First-principles data

GGA-PBE run on NbAl2SrO6 [I-42m, tetragonal] finished: density of states N(E) averaged over approximately E_F ± 0.2 eV = 0.487 states/eV per atom
GGA-PBEsol run on ordered Ba2Zr0.5Ti0.5SnO6 [I4/mmm, tetragonal], ε_biax = +2% in the (100) plane finished: CBM effective mass = 0.29 m_e
LDA run on Au4C2Ge [R3m, rhombohedral], at 3 GPa (remark: doubtful) finished: DOS at the Fermi level = 0.404 states/eV per atom
GGA-PBEsol run on ordered GaAs0.25Sb0.75 [Cm, monoclinic] finished: volume = 27.1 Å3/atom
RPBE run on TiPdRuSi6 [P3m1, trigonal] finished: density of states N(E) averaged over approximately E_F ± 0.2 eV = 0.482 states/eV per atom
GGA-PBEsol run on Cu3AgTi4 [Amm2, orthorhombic], ε_biax = +2% in the (001) plane finished: longest Ag–X distance (X = first-shell neighbor) = 2.726 Å, lattice strain perpendicular to the (001) planes = -2.180 %
GGA-PBEsol run on ordered Sn1.5Ge0.5SiN4 [Pm, monoclinic], -3.6% (001) biaxial strain, out-of-plane dimension fixed finished: mean biaxial stress (tension positive) = -11.30 GPa
GGA-PBE run on Pd2NiTi3Ge3 [Amm2, orthorhombic] finished: density of states N(E) averaged over approximately E_F ± 0.2 eV = 0.561 states/eV per atom
r²SCAN run on In2CdMg2SiO8 [Cm, monoclinic] finished: unit-cell parameter a = 17.34 Å, unit-cell edge length b = 3.289 Å, cell parameter along the c axis = 5.918 Å, ρ_calc = 5.423 g/cm^3, average nearest-neighbour interatomic distance = 1.927 Å, lattice angle β of the conventional cell = 97.11 deg
HSE run on TiPbCaSrO6 [I-4, tetragonal], ε_biax = -2.25% in the (001) plane finished: calculated bandgap = 3.20 eV
GGA-PBEsol run on ordered Cd0.75Zn0.25Se0.5Te0.5 [Cm, monoclinic], -3% axial strain in the [001] direction finished: calculated lowest direct band-gap energy E_dir = 0.474 eV
PET-OMAD-S (machine-learned potential) run on Nb4Ta2AsP5 [Imm2, orthorhombic], ε_biax = -1.5% in the (001) plane finished: E_strained − E_unstrained = 7.114 meV/atom, mean biaxial stress (tension positive) = -4.898 GPa
GGA-PBEsol run on AgIn2F3 [P-3m1, trigonal] finished: ΔH_f = -1.29 eV per atom
GGA-PBE run on ordered W0.75Mo0.25O3 [P4, tetragonal], ε_biax = -3% in the (001) plane finished: unit-cell parameter a = 5.132 Å, ρ_calc = 6.373 g/cm^3, average nearest-neighbour interatomic distance = 1.813 Å, longest W–X distance (X = first-shell neighbor) = 1.899 Å
LDA run on wurtzite ZnSe [P63mc], +1.5% biaxial strain in the (0001) plane finished: CBM effective mass = 0.08 m_e; vs lab value: unstrained ZnSe (F-43m): electron mass 0.14 m_e (298 K)
GGA-PBEsol run on ordered Hf0.5Ti0.5O2 [I-4m2, tetragonal], -1% axial strain in the [001] direction finished: lowest Γ-point phonon frequency excluding acoustic modes (imaginary reported as negative) = -112.2 1/cm
HSEsol run on VTiHf2N4 [P2/m, monoclinic], ε_biax = -2.4% in the (001) plane finished: calculated bandgap = 0.00 eV
non-SCC DFTB+LJ (tight binding) run on hexagonal BN, ε_biax = +1% in the (0001) plane finished: CBM effective mass = 0.60 m_e
WC run on In2RuLi [Fm-3m, cubic], +4.5% (110) biaxial strain, out-of-plane dimension fixed finished: calculated bandgap = 0.00 eV
LDA run on HgCdAsCl [P3m1, trigonal], at 0.5 GPa finished: density of states N(E) averaged over approximately E_F ± 0.2 eV = 0.179 states/eV per atom
GGA-PBE run on LiCuIn2Te4 [I-4], +3% biaxial strain in the (001) plane finished: calculated bandgap = 0.55 eV
GGA-PBE run on NbO2 [Pbca, orthorhombic], ε_biax = +2% in the (001) plane finished: longest O–X distance (X = first-shell neighbor) = 2.224 Å, lattice strain perpendicular to the (001) planes = -1.463 %
GGA-PBE run on FeMnAs [P-62m, hexagonal], ε_biax = -3% in the (10-10) plane finished: largest on-site spin moment = 2.986 Bohr magnetons, E_strained − E_unstrained = 20.38 meV/atom, mean biaxial stress (tension positive) = -8.582 GPa; vs lab value: unstrained FeMnAs (Cu2Sb type, P4/nmm): ordered moment 3.6 μB (for Mn, M(II) site, mainly Mn)
GGA-PBEsol run on HgNa4Sb2 [R-3m, rhombohedral] (remark: without LO-TO splitting) finished: highest phonon wavenumber at q = 0 (without LO–TO splitting) = 189 1/cm